crystal, system, method, remark, result
α-cristobalite SiO2(101) with 4.9 F per nm², "C atom (bonded to 3 H and Al; one of 2 alike) of intact adsorbed AlMe2(OiPr), coverage 0.61 per nm²", HSE06 ΔSCF on r2SCAN+rVV10 geometries, not checked against measurements, C 1s core-level shift (CLS) referenced to C coordinated by 3 H and Al in the free Al(CH3)2(OiPr) molecule 0.01 eV
pristine Pt(111), "ordered monolayer of the thiol C7H8S (R-SH → RS* + ½ H2, R = benzyl), molecular coverage 4.28 nm⁻², 2 per periodic cell", r2SCAN+rVV10 on rev-vdW-DF2 geometries, this kind of calculation missed its lab check; such changes were mostly too negative, ΔΦ -2.19 eV
amorphous InGaZnO_x (In/Ga/Zn molar ratio 1/2/1), "Ga atom (neighbours O at 1.90, 1.92, 2.06 and 2.12 Å; H at 1.60 Å; nearest metal Zn at 2.86 Å; 1.6 Å from the defect) at interstitial H (charge -1; as H on metal; nearest metals Ga at 1.6 Å, In at 2.1 Å, Zn at 2.9 Å, Zn at 3.4 Å and Zn at 3.4 Å)", r2SCAN meta-GGA, "not checked against measurements; a learned potential made the glass; usually not the lowest form at this charge; includes a lasting rearrangement of the glass; without the cell's charged background, about 0.2 eV higher per unit of positive charge; with the core hole its sign may differ", "initial-state gallium 1s core-electron binding energy minus its mean value in the film without defects 0.35 eV; Ga 1s BE shift (initial state only, same atom, defective minus pristine) 0.21 eV"
diffusion of the Rh vacancy along the Σ3 (112)[1-10] symmetric tilt grain boundary in CsCl-type RhAl, -, RPBE, not checked against measurements, "migration barrier in the easiest direction minus the bulk's, plus the segregation energy -0.64 eV"